Calculated properties

## β-ZrF4(100) with one added ZrF4 unit, reaction Zr* + 4 F* + 2 CH3CN(g) → ZrF4(CH3CN)2(g) at the added Zr atom (originally bonded to 6 F), 1.54 nm² cell
rev-vdW-DF2//r2SCAN+rVV10 results
remark: not checked against measurements
overall energy of reaction per atom etched: 0.22 eV

## bulk crystalline AlF₃ (space group R-3c), etch reaction AlF3(s) + 2 CH3COOH(g) → AlF(CH3COO)2(g) + 2 HF(g)
RPBE//r2SCAN+rVV10 results
remark: only r2SCAN+rVV10 has a lab check's verdict
overall energy of reaction per atom etched: 1.73 eV

## AgCl(100) slab, reaction Ag* + Cl* + Hhfac(g) → Ag vacancy + Ag(hfac)(g) + HCl(g) at a top Ag atom (originally bonded to 4 Cl), 1.81 nm² surface cell
HSE06-D3(BJ)//r2SCAN+rVV10 results
remark: r2SCAN+rVV10 missed its lab check on which materials etch; the whole slab distorted, so it may not be the real surface
overall energy of reaction per atom etched: 3.30 eV

## m-HfO₂(-111) fluorinated to 18.3 F per nm², reaction Hf* + 4 F* + 4 Hacac(g) → Hf vacancy + Hf(acac)4(g) + 4 HF(g) at a top Hf atom (originally bonded to 6 F; already out on the surface, 6.3 Å from its lattice site), surface: rebuilt, cell area: 1.31 nm²
HSE06-D3(BJ)//r2SCAN+rVV10 results
remark: r2SCAN+rVV10 missed its lab check on which materials etch; the surface has many rebuilt forms, and lower ones may exist; the surface is metastable, as it has a lower form
overall energy of reaction per atom etched: 2.52 eV

## bulk SnF4 (space group I4/mmm), etch reaction SnF4(s) + 2 HCOOH(g) → SnF2(HCOO)2(g) + 2 HF(g)
r2SCAN+rVV10 results
overall energy of reaction per atom etched: 1.55 eV

## bulk crystalline LaCl₃ (space group P63/m), etch reaction LaCl3(s) + 3 HBr(g) → LaBr3(g) + 3 HCl(g)
RPBE//r2SCAN+rVV10 results
remark: only r2SCAN+rVV10 has a lab check's verdict
overall energy of reaction per atom etched: 1.37 eV

## NiF₂(110) slab, reaction Ni* + 2 F* + 2 Zn(C2H5)2(g) → Ni vacancy + Ni(C2H5)2(g) + 2 ZnF(C2H5)(g) at a top Ni atom (originally bonded to 5 F), 1.20 nm² surface cell
ωB97M-V//r2SCAN+rVV10 results
remark: r2SCAN+rVV10 missed its lab check on which materials etch
overall energy of reaction per atom etched: 5.40 eV

## β-PbF₂ (111) facet, reaction Pb* + 2 F* + CO(g) → Pb vacancy + PbF2(CO)(g) at a top Pb atom (originally bonded to 7 F), 1.35 nm² surface cell
rev-vdW-DF2//r2SCAN+rVV10 results
remark: not checked against measurements; the vacancy's form may be peculiar to r2SCAN+rVV10
overall energy of reaction per atom etched: 3.13 eV

## YF₃(010) slab, reaction Y* + 3 F* + 2 SiI4(g) → Y vacancy + YFI2(g) + 2 SiFI3(g) at a top Y atom (originally bonded to 8 F), 1.66 nm² surface cell
HSE06-D3(BJ)//r2SCAN+rVV10 results
remark: r2SCAN+rVV10 missed its lab check on which materials etch
overall energy of reaction per atom etched: 5.15 eV

## bulk crystalline GaF₃ (space group R-3c), etch reaction GaF3(s) + H2O(g) → GaF2(OH)(g) + HF(g)
HSE06-D3(BJ)//r2SCAN+rVV10 results
remark: only r2SCAN+rVV10 has a lab check's verdict
overall energy of reaction per atom etched: 2.68 eV

## (110) ZnF₂ with one additional ZnF₂ unit, reaction Zn* + 2 F* + 2 CH3OH(g) → Zn(OCH3)2(g) + 2 HF(g) at the added Zn atom (originally bonded to 5 F), 1.65 nm² surface cell
HSE06-D3(BJ)//r2SCAN+rVV10 results
remark: r2SCAN+rVV10 missed its lab check on which materials etch
overall energy of reaction per atom etched: 2.93 eV

## β-ZrF₄ (-111) facet, reaction Zr* + 4 F* + 2 HNMe2(g) → Zr vacancy + ZrF2(NMe2)2(g) + 2 HF(g) at a top Zr atom (originally bonded to 6 F), 1.80 nm² surface cell
RPBE//r2SCAN+rVV10 results
remark: r2SCAN+rVV10 missed its lab check on which materials etch
overall energy of reaction per atom etched: 3.01 eV

## CuCl(110) slab, reaction Cu* + Cl* + Hdmae(g) → Cu vacancy + Cu(dmae)(g) + HCl(g) (dmae = 2-dimethylaminoethoxide) at a top Cu atom (originally bonded to 3 Cl), 1.60 nm² surface cell
rev-vdW-DF2//r2SCAN+rVV10 results
remark: r2SCAN+rVV10 missed its lab check on which materials etch; the whole slab distorted, so it may not be the real surface
overall energy of reaction per atom etched: 3.34 eV

## FeF₃(01-12) surface at its five-coordinated site, reaction Fe* + 3 F* + 3 CH4(g) → Fe vacancy + Fe(CH3)3(g) + 3 HF(g) at a top Fe atom (originally bonded to 5 F), 1.33 nm² surface cell
RPBE//r2SCAN+rVV10 results
remark: r2SCAN+rVV10 missed its lab check on which materials etch
overall energy of reaction per atom etched: 6.74 eV

## amorphous HfOF₂ model, reaction Hf* + 4 F* + 4 HI(g) → Hf vacancy + HfI4(g) + 4 HF(g) at a top Hf atom (originally bonded to 6 F), 1.39 nm² surface cell
rev-vdW-DF2//r2SCAN+rVV10 results
remark: r2SCAN+rVV10 missed its lab check on which materials etch; one site of one small amorphous model
overall energy of reaction per atom etched: 3.68 eV

## bulk crystalline MnCl₂ (space group R-3m), etch reaction MnCl2(s) + 2 PEt3(g) → MnCl2(PEt3)2(g)
r2SCAN+rVV10 results
overall energy of reaction per atom etched: -0.20 eV

## six-coordinated surface site of ScF₃(100), reaction Sc* + 3 F* + 3 SiI4(g) → Sc vacancy + ScI3(g) + 3 SiFI3(g) at a top Sc atom (originally bonded to 6 F), 1.62 nm² surface cell
r2SCAN+rVV10 results
remark: this method missed its lab check on which materials etch; includes a rearrangement of the surface; the vacancy's form may be peculiar to r2SCAN+rVV10
overall energy of reaction per atom etched: 3.47 eV

## bare β-Ga2O3(010), reaction Ga* + 3 HCl(g) + 2 THF(g) → Ga vacancy holding 3 H + GaCl3(THF)2(g) at a top Ga atom (originally bonded to 3 O), 1.37 nm² cell
rev-vdW-DF2//r2SCAN+rVV10 results
remark: not checked against measurements; the surface is metastable, as it has a lower form
overall energy of reaction per atom etched: -5.25 eV

## α-PdCl2(110), reaction Pd* + 2 Cl* + 2 H2(g) → Pd vacancy + PdH2(g) + 2 HCl(g) at a top Pd atom (originally bonded to 4 Cl), 1.55 nm² cell
HSE06-D3(BJ)//r2SCAN+rVV10 results
remark: r2SCAN+rVV10 missed its lab check on which materials etch
overall energy of reaction per atom etched: 5.71 eV

## bulk crystalline CuCl₂ (space group C2/m), etch reaction CuCl2(s) + dmpe(g) → CuCl2(dmpe)(g) (dmpe = 1,2-bis(dimethylphosphino)ethane)
HSE06-D3(BJ)//r2SCAN+rVV10 results
remark: only r2SCAN+rVV10 has a lab check's verdict
overall energy of reaction per atom etched: -0.17 eV

## δ-ZnCl2(100), reaction Zn* + 2 Cl* + 2 pyridine(g) → Zn vacancy + ZnCl2(py)2(g) (py = pyridine) at a top Zn atom (originally bonded to 4 Cl), 1.82 nm² cell
rev-vdW-DF2//r2SCAN+rVV10 results
remark: not checked against measurements
overall energy of reaction per atom etched: 0.33 eV

## bulk crystalline CaF₂ (space group Fm-3m), etch reaction CaF2(s) + 2 PMe3(g) → CaF2(PMe3)2(g)
r2SCAN+rVV10 results
overall energy of reaction per atom etched: 2.95 eV

## bulk Al2O3 (space group R-3c), etch reaction 1/2 Al2O3(s) + 3 iPrOH(g) → Al(OiPr)3(g) + 1.5 H2O(g)
RPBE//r2SCAN+rVV10 results
remark: only r2SCAN+rVV10 has a lab check's verdict
overall energy of reaction per atom etched: 1.60 eV

## fluorinated (110) surface of rutile SnO₂ bearing 9.3 F atoms per nm², reaction Sn* + 4 F* + Zn(C2H5)2(g) → Sn vacancy + SnF3(C2H5)(g) + ZnF(C2H5)(g) at a top Sn atom (originally bonded to 5 O and 1 F), 1.29 nm² surface cell
RPBE//r2SCAN+rVV10 results
remark: r2SCAN+rVV10 missed its lab check on which materials etch; sensitive to the slab's thickness
overall energy of reaction per atom etched: 1.67 eV